Computed values

Formula  Symmetry  System  Functional  Result
black orthorhombic PbCsI₃  -  (001) biaxial strain, ε = +1.5%  HSE06  calculated band gap 3.2 eV
CrV₁₀  C2/m  -  GGA-PBEsol  Debye temperature Θ_D from the average sound velocity 325.2 K